Simulation summary

N vacancy near the interface of SiO<sub>2</sub> on the polar faces of GaN, 3.9-Å depth in GaN relative to interface 1, (0001) (Ga-polar) GaN face adjoining SiO<sub>2</sub>, bonded to 4 Ga atoms; r2SCAN meta-GGA (remark: one site in one model; shallow levels aren't counted); equilibrium trap charge state with the Fermi level at E<sub>v</sub> of GaN 1 e; favored charge state under n-type-limit conditions, E<sub>F</sub> = E<sub>C</sub> of GaN 0.00 e
α-AlF3 in R-3c, C on F's site, with the pure elements as reservoirs; r²SCAN with HSE06 band edges (remark: not checked against measurements); defect formation energy E^f for a mid-gap Fermi level 11.20 eV; most stable charge state with the Fermi level at midgap 0.00 e
one Al atom on free-standing graphene with a six-atom hole (one ring) whose 6 rim atoms are replaced by O; RPBE on r²SCAN+rVV10 geometries (remark: the same calculation in r2SCAN+rVV10 missed its lab check); E<sub>ads</sub> at the most favorable site, referenced to the isolated atom, positive for binding 0.44 eV; ΔE at the most stable site, relative to an adatom on the defect-free sheet 0.21 eV
Cl_O in amorphous In-Zn oxide (In:Zn = 1:2), O site, originally CN = 4 with r(O–Zn) = 2.02, 2.04 Å and r(O–In) = 2.09, 2.16 Å, E<sub>C</sub> − E<sub>F</sub> = 0, w.r.t. ½Cl<sub>2</sub> and ½O<sub>2</sub>; r2SCAN meta-GGA (remark: a learned potential made the glass; not checked against measurements; one site in one model); formation energy at charge +1 1.18 eV
beta-silicon nitride in P6<sub>3</sub>/m, C on the Si site adjacent to a vacancy on the N sublattice, charge +3, Cs symmetry, local vibrational mode: the highest of 2, mainly a stretch of N-C; r2SCAN meta-GGA; ¹²C→¹³C isotope shift of the harmonic frequency for the defect's C atom -31.1 cm-1; harmonic wavenumber shift Δν for ¹⁵N-for-¹⁴N substitution at one nitrogen atom 1.38 Å from the defect's carbon -9.1 cm-1
B⁻ formation from gaseous B(OH) by electron attachment with loss of neutral OH; B2GP-PLYP-D3(BJ)//ωB97X-D3(BJ) (remark: not checked against measurements); 0 K thermochemical limit for the reaction 6.45 eV
lone iridium atom on a free-standing one-layer GaSe membrane with one missing Se atom in the top face, at the top of the penetration barrier; r²SCAN+rVV10 (remark: the spin state depends on the k-mesh); atomic moment of iridium by Hirshfeld analysis 1.49 μB; total magnetic moment 3 μB
hydroxylated α-Al2O3(0001), with 15.3 bridging OH per nm², band of the antisymmetric C-H stretch of CH3 bonded to Si (6 modes per cell) at the reacting site after the step O-H* + SiMe3(NMe2) → O-SiMe3* + HNMe2, 1.4 nm² cell; GGA-PBEsol (remark: such values missed their lab check in r2SCAN+rVV10; the product may have lower forms); harmonic freq. (intensity-weighted avg.) 3028 cm-1